Simulation summary

Ba3InS4Br (space group P-43m) | DFT (r2SCAN) | theoretical band gap 3.39 eV
trigonal Lu₂YO₃F₃ (space group P3̄m1) | hybrid DFT (HSE06) | theoretical band gap 6.72 eV
L21 Ru₂TiSn | hybrid DFT (HSE06) | theoretical band gap 0.67 eV
monoclinic InTeBr (space group P2₁/c) | r2SCAN+rVV10 | theoretical band gap 2.08 eV
tetragonal CeRuCuP₂ (space group P4/nmm) | hybrid DFT (HSE06) | theoretical band gap 0.00 eV
orthorhombic MoRhSi (space group Pnma), spin-unpolarized | DFT (r2SCAN) | theoretical band gap 0.00 eV
BiCuS2 (space group P-3m1) | DFT (r2SCAN) | theoretical band gap 0.00 eV [observed: BiCuS2 (Pnma): band gap 1.65 eV]
monoclinic BeClF (space group Cc) | r2SCANh | theoretical band gap 7.74 eV
orthorhombic Ac₂HAsO₂ (space group Imm2) | hybrid DFT (HSE06) | theoretical band gap 1.49 eV
elpasolite K₂NaInF₆ | hybrid DFT (HSE06) | theoretical band gap 7.73 eV
orthorhombic TlCuMn₂Te₄ (space group Imm2) | r2SCAN+rVV10 | theoretical band gap 0.00 eV
cubic CoMnO₂ (space group Fd3̄m) | r2SCAN+U | theoretical band gap 2.27 eV
CaHgO2 (space group R-3m) | G0W0 with spin-orbit coupling | theoretical band gap 4.31 eV
rhombohedral AuScO₂ (space group R3̄m) | hybrid DFT (HSE06) | theoretical band gap 2.95 eV
tetragonal RbKYNbO₅ (space group P4/nmm) | DFT (r2SCAN) | theoretical band gap 4.04 eV
anti-La2O3-type Mg₃N₂ | hybrid DFT (HSE06) | theoretical band gap 2.81 eV [observed: Mg3N2 (anti-bixbyite, Ia-3): band gap 2.8 eV]
cubic ordered Rb₀.₂₅K₀.₇₅Cl (space group Pm3̄m) | r2SCAN+rVV10 | theoretical band gap 5.68 eV
hexagonal TiNiGe (space group P6₃mc), spin-unpolarized | DFT (r2SCAN) | theoretical band gap 0.00 eV
monoclinic Cs₂Ba₂Cr₃F₁₂ (space group C2/m) | DFT-PBE | theoretical band gap 1.24 eV
tetragonal KAc(SO₄)₂ (space group P4̄2m) | hybrid DFT (HSE06) | theoretical band gap 7.13 eV
rhombohedral AgBiSnSe₃ (space group R3m) | HSEsol | theoretical band gap 0.33 eV
monoclinic TbNbO₄ (space group P2/c) | hybrid DFT (HSE06) (remark: 4f levels left out) | theoretical band gap 5.28 eV
Mn3CrTe4 (space group P63/mmc) | r2SCAN+rVV10 | theoretical band gap 0.00 eV
hexagonal Ce₂AsO₂ (space group P6₃/mmc) | DFT (r2SCAN) | theoretical band gap 0.00 eV